DFT results

radium oxide [F-43m, #216]
functional: GAM
transverse elastic wave velocity in the polycrystal: 1.241 km/s
elastic Debye temperature θD: 134.5 K